1. LaNi2P2 (I4/mmm), (100)-oriented surface, 8.0 Å thick layer: PBE surface energy γ 1.18 J m-2
2. GeSiW (I4mm), (100)-oriented surface, 4.9 Å thick layer: LDA (remark: doubtful: it includes the strain energy of another functional's geometry) surface energy γ 2.45 J m-2